Calculated properties

SiO$_2$(101) surface (α-cristobalite) bearing 4.9 OH/nm² as single silanols, reaction O-Cu(hfac)* + H2 → O-CuH* + Hhfac (co-reactant's ligand exchange; following O-H* + Cu(hfac)2 → O-Cu(hfac)* + Hhfac; the grafted Cu is bonded to one O of the surface), 1.63 nm² cell by transition-state theory on r2SCAN+rVV10 (remark: this method missed its lab check on barriers; the products lie above the transition state) => log10 k (s⁻¹) for barrier crossing from the adsorbed state, 300 °C 1.7